Crystal  Space group  Theory  Enthalpy of formation [eV/atom]
Ba3Sn2  P4_32_12, No. 96  HSE06  -0.7